First-principles data

Task: estimate the B3LYP-D4/C-PCM result for the second transition state in the aqueous cleavage of the Ga-As bond of Ga(OH)2(H2O)-AsH2 (a cluster model of GaAs) by H3PO4 (4 further explicit waters, etchant at 1 mol/L, a path on which the metal first binds the new group; at this point: 2 H transfers).
Answer: d(Ga–As) for the bond to the leaving group 2.421 Å and magnitude of the unstable-mode frequency 994 cm-1

Task: estimate the B3LYP-D4/C-PCM result for the second transition state in the aqueous oxidation of the Ga-As bond of Ga(OH)2(H2O)-AsH2 (a cluster model of GaAs) by H2O2 with H3O⁺ (3 further explicit waters, etchant at 1 mol/L, its parts already together, multistep oxidation; at this point: 2 H transfers).
Answer: d(Ga–As) for the bond to the leaving group 2.456 Å and magnitude of the unstable-mode frequency 829 cm-1

Task: estimate the B3LYP-D4/C-PCM result for the second transition state for hydrolysis of the Ga–As bond in the GaAs cluster model Ga(OH)2(H2O)-AsH2 in water (6 further explicit waters, in pure water, hydrolysis; at this point: Ga-As breaks).
Answer: d(Ga–As) for the bond to the leaving group 3.320 Å and magnitude of the unstable-mode frequency 40 cm-1

Task: estimate the B3LYP-D4/C-PCM result for the first intermediate in the aqueous cleavage of the Ga-As bond of Ga(OH)2(H2O)-AsH2 (a cluster model of GaAs) by H3PO4 (2 further explicit waters, etchant at 1 mol/L, a path on which the metal first binds the new group; at this point: with the bond whole and a new group other than water on the metal).
Answer: d(Ga–As) for the bond to the leaving group 2.410 Å